DFT results

| Compound | Space group | Case | Theory | Remark | Result | experiment |
|---|---|---|---|---|---|---|
| Co5PdNi4 | P3m1 | - | EAM (force field) | - | elastic constant C44 53.57 GPa; Poisson's ratio (Hill average) 0.338 | - |
| scheelite-type NaReO4 | - | - | HSE06@PBE | - | calculated smallest direct gap 5.182 eV | - |
| Ga3AlAs2Sb2 | P3m1 | (11-20) surface, 10.5 Å film | GGA-PBEsol | - | ionization energy 4.88 eV | - |
| InSb-I (110) surface | - | 14.1 Å film | r2SCAN meta-GGA | - | ionization energy 4.75 eV | ionisation energy 4.77 eV (single crystal, (110) face, photoelectric threshold) |
| Sc2InGaAl2N6 | Amm2 | - | DFT-LDA | doubtful: it includes the strain energy of another functional's geometry | formation energy -1.47 eV/atom | - |
| NbSeTe | P63mc | nanosheet, 5 layers | rev-vdW-DF2 | - | density of states within about 0.2 eV of the Fermi level 1.023 states/eV per atom | - |
| wurtzite AlN (10-10) surface | - | 8.1 Å film | optB86b-vdW | - | ionization energy 5.78 eV | AlN (P63mc): ionisation energy 9.5 eV (air-exposed epitaxial film, unchanged after sputter and anneal, synchrotron ARUPS) |
| YGaAlN3 | Cm | Zn_Al defect, 1 in 6 | GGA-PBE | doubtful: the moment doesn't fit the electron count, so bands are partly filled on this k-mesh | net spin moment of the cell 0.886 μB; largest spin moment on one atom 0.174 μB | - |
| Te6O11Br2 | Cmcm | - | HSEsol | - | calculated widest gap near the Fermi level 3.604 eV; calculated gap between filled and empty levels 3.604 eV | - |
| HfSiO (100) surface | P4/nmm | 8.2 Å film | rev-vdW-DF2 | - | work function 4.50 eV | - |
| Be4Zn6SeS3Te6 | Pm | - | PET-MAD-S 1.6 (machine-learned potential) | - | shear modulus (Hill average) 30.03 GPa; Young's modulus (Hill average) 76.66 GPa; highest zone-centre vibration of the computed cell 604.1 cm⁻¹; energy of mixing from Be2Zn3Se2Te3 and Be2Zn3S2Te3 in the Cm structure -3.492 meV/atom; Poisson's ratio (Hill average) 0.276; longitudinal speed of sound in a polycrystal 4.423 km/s | - |
| CoAg (11-20) surface | R-3m | 5.4 Å film | GGA-PBE | - | work function 4.23 eV | - |